Computed values

Formula	Space group	System	Method	Surface energy [J m-2]
orthorhombic GeSiCSn (010)	Pmm2	film thickness 16.9 Å	MACE-MPA-0 (machine-learned potential)	0.89